DFT results

## HfTeSe (P21/m)
r2SCAN+rVV10 results
real part ε1 of the complex permittivity for 633 nm light: 5.4
imaginary part of the relative permittivity at 633 nm: 21

## Al2 Ga1 Ti2 (P4/m)
r2SCAN meta-GGA results
real part ε1 of the complex permittivity for 633 nm light: 0.95
imaginary part of the relative permittivity at 633 nm: 19

## Cu1 Hf1 In1 Mg1 (P4mm)
r2SCAN meta-GGA results
real part ε1 of the complex permittivity for 633 nm light: 4.4
imaginary part of the relative permittivity at 633 nm: 21

## TiW3 (Immm)
r2SCAN meta-GGA results
real part ε1 of the complex permittivity for 633 nm light: -2.0
imaginary part of the relative permittivity at 633 nm: 26